At the r2SCAN meta-GGA level, triclinic BaBiO(AsO4) [P-1] (at a temperature of 600 K) shows a cubic anharmonic force as a percentage of the harmonic force at classical thermal displacements of 22, a four-phonon scattering as a percentage of all scattering of heat-carrying phonons of 21 and a coherences' conductivity κ_C as a percentage of total lattice thermal conductivity of 26.

At the HSE06 + spin-orbit coupling level, free holes in tetragonal LuBi2O4Cl [P4/mmm] shows a S (900 K, doping 1e+18 cm⁻³) of 736 uV/K, a S (900 K, doping 1e+19 cm⁻³) of 538 uV/K, a S (900 K, doping 1e+20 cm⁻³) of 342 uV/K and a S (900 K, doping 1e+21 cm⁻³) of 165 uV/K.

At the HSE06 + spin-orbit coupling level, Zr2TiNi3PdAs4 [Pm] shows an intrinsic thermopower at 300 K with a scattering rate proportional to the density of states of 15 uV/K, an intrinsic thermopower at 600 K with a scattering rate proportional to the density of states of 12 uV/K and an intrinsic thermopower at 900 K with a scattering rate proportional to the density of states of 14 uV/K.

According to r2SCAN+U, orthorhombic Sr4Fe4O11 [Cmmm] (at a temperature of 300 K) has an a-axis κ_ph within one 100 nm crystallite of 2.8 W/(m K), a b-axis κ_ph within one 100 nm crystallite of 2.8 W/(m K) and a c-axis κ_ph within one 100 nm crystallite of 2.9 W/(m K).

At the r2SCAN meta-GGA level, SrGeRuO6 [P-31c] (remark: without LO-TO splitting) shows a highest phonon wavenumber at q = 0 (without LO–TO splitting) of 719 cm⁻¹.

According to r2SCAN meta-GGA, LuBi3O6 [R-3] has a static ε_r of 33.9.

According to r2SCAN meta-GGA, tetragonal Cu4TiS4 [I-42m] (at a temperature of 600 K) has a median MFP of heat-carrying phonons of 31 nm, a median phonon group velocity (heat-carrying modes) of 2.6 km/s and a median relaxation time of heat-carrying phonons of 9.5 ps.

According to r2SCAN+U, triclinic LiMnO(AsO4) [P-1] has a one-dimensional rms displacement of Li atoms at 0 K of 0.094 angstrom, a one-dimensional rms displacement of Mn atoms at 0 K of 0.035 angstrom, a one-dimensional rms displacement of As atoms at 0 K of 0.033 angstrom and a one-dimensional rms displacement of O atoms at 0 K of 0.055 angstrom.

At the HSE06 + spin-orbit coupling level, conduction-band electrons in wurtzite InP [P63mc] shows a (S²σ/τ)_max at T = 300 K of 1.2 ×10¹⁰ W/(m K² s), a (S²σ/τ)_max at T = 600 K of 5.3 ×10¹⁰ W/(m K² s) and a (S²σ/τ)_max at T = 900 K of 17 ×10¹⁰ W/(m K² s).

According to r2SCAN meta-GGA, orthorhombic Zn2InPN4 [Pmn21] has a temperature coefficient of the valence band edge at 300 K (fixed lattice) of 0.19 meV/K, a VBM ZPR (fixed lattice) of 134 meV and a VB edge energy shift ΔE_v at 300 K excluding lattice expansion of 167 meV.

According to r2SCAN+U+rVV10, tetragonal Cs2CuMnCl6 [P4/nmm] has a mean phonon frequency ⟨ω⟩ for Cs atoms of 65 cm⁻¹, a mean phonon frequency ⟨ω⟩ for Cu atoms of 137 cm⁻¹, a mean phonon frequency ⟨ω⟩ for Mn atoms of 151 cm⁻¹ and a mean phonon frequency ⟨ω⟩ for Cl atoms of 152 cm⁻¹.

According to r2SCAN+rVV10, trigonal BaSr2Bi2 [P-3m1] (at a temperature of 600 K) has a wavenumber below which modes carry 50% of the heat in a polycrystal with 100 nm grains of 32 cm⁻¹ and a wavenumber below which modes carry 90% of the heat in a polycrystal with 100 nm grains of 60 cm⁻¹.